First-principles data

Within HSE06+SOC, Co substituting for Pd in Fr2PdBr6 in Fm-3m (1 in 4) (remark: doubtful) is found to have a calculated widest DOS gap near the Fermi level E<sub>F</sub> of 1.104 eV and a highest spin moment of any atom of 1.559 Bohr magnetons. Within PET-OMat-S (machine-learned potential), a La-on-Sr substitution in Cu<sub>2</sub>AgSrSb<sub>2</sub> in P-3m1 (substitution level 1/4) is found to have a substitutional energy of -0.55 eV. SrMg2Sn2 in Cmme was studied in vdW-DF2, where its density of states N(E) averaged over approximately E<sub>F</sub> ± 0.4 eV equals 0.211 states/eV per atom. Within HSE06 hybrid DFT, a (10-10)-oriented surface of W<sub>3</sub>V<sub>3</sub>Ge<sub>2</sub> in R32 (slab thickness = 5.9 Å) is found to have a density of states N(E) averaged over approximately E<sub>F</sub> ± 0.2 eV of 0.415 states/eV per atom. Within PET-OMat-S (machine-learned potential), a neutral Ni-on-Si antisite defect (next to 5 Ni, 2 Ru and 6 Si) in Ni<sub>3</sub>RuSi<sub>4</sub> in R3 (32-atom simulation cell, with respect to the elemental phases) is found to have a formation energy of -0.35 eV. Within r2SCAN meta-GGA, a (11-20)-oriented surface of W<sub>6</sub>Ti in R-3 (slab thickness = 11.8 Å) is found to have a γ<sub>surf</sub> of 3.74 J m-2. GeSeTe in C2/m was studied in r2SCAN+D3(BJ)+SOC, where its formation energy per atom equals -0.11 eV/atom. Within HSE06 hybrid DFT, an Au-on-Ni substitution (site 2 of 2) in Ni<sub>3</sub>GeS<sub>2</sub>Se<sub>2</sub> in C2 (substitution level 1/12) is found to have a density of states N(E) averaged over approximately E<sub>F</sub> ± 0.4 eV of 0.538 states/eV per atom. Within DFT-LDA, a (100)-oriented surface of Ga<sub>2</sub>In<sub>3</sub>As<sub>5</sub> in C2 (slab thickness = 9.4 Å) (remark: doubtful: it includes the strain energy of another functional's geometry) is found to have a γ<sub>surf</sub> of 1.00 J m-2. Within AM05, Re substituting for W (site 1 of 2) in monoclinic WO3 in P21/c (1 in 8) (remark: doubtful: it includes the strain energy of another functional's geometry) is found to have a substitutional energy of 2.21 eV. A neutral missing Nb atom (site 4 of 4) in MoNb<sub>7</sub> in P4/mmm (32-atom host supercell, Mo-rich regime) was studied in PET-MAD-S 1.6 (machine-learned potential), where its formation energy equals 3.58 eV. CuAg<sub>3</sub>Co<sub>2</sub> in P3m1 was studied in HSE06 hybrid DFT, where its calculated energy band gap equals 0.00 eV. Ge<sub>2</sub>Si<sub>9</sub>C in Cm was studied in DD-RSH-CAM, where its calculated widest DOS gap near the Fermi level E<sub>F</sub> equals 0.879 eV and its calculated E<sub>LUMO</sub> − E<sub>HOMO</sub> equals 0.879 eV. A W-on-Pd substitution in Pd<sub>2</sub>Ta in Immm (substitution level 1/18) was studied in r2SCAN meta-GGA, where its substitutional energy equals 2.35 eV. Within DFT (PBEsol), an I-on-S substitution (site 3 of 3) in PtHf<sub>2</sub>S<sub>6</sub> in P-3m1 (substitution level 1/24) (remark: doubtful: it includes the strain energy of another functional's geometry) is found to have a substitutional energy of 0.92 eV. Within r2SCAN+D3(BJ)-ATM, a Hf-on-Al substitution (site 2 of 2) in monocalcium aluminate in P2<sub>1</sub>/m (substitution level 1/8) is found to have a substitutional energy of 3.12 eV.